crystal  space group  method  volume [Å³/atom]
PtCuPTe₂  Cmc2₁, no. 36  HSE06  21.5